Within r2SCAN+rVV10, the 151Eu Mössbauer parameters of C10H18Cl3EuN2O5 in No. 2 is found to have a europium isomer shift referenced to EuF3 of 1.1 mm/s.

Within r2SCAN, Ca2SnN2 in No. 64 is found to have an electronic density of states at the Fermi level N(E_F) of 0.043 per eV per atom.